DFT results

Within rev-vdW-DF2, the band of the torsion of OH bonded to Si (mixed with the motion of the slab's own bonds; the lower in wavenumber of 2 such; one mode per cell) at the reacting site after the step O-H* + SiMe3(NC4H8) → O-SiMe2(NC4H8)* + CH4 on amorphous SiO2 with 4.1 OH/nm² (1.5 nm² cell) (remark: such values missed their lab check in r2SCAN+rVV10; one small patch, and a learned potential made the glass; the product may have lower forms; less sure, as it couples to atoms that were held) is found to have a harmonic wavenumber of 795 cm-1.